Compound & Space group & Theory & Incompressibility [GPa] \\
\hline
cesium yttrium molybdenum oxide CsYMo$_{2}$O$_{8}$ & P2/c & DFT-r2SCAN & 39 \\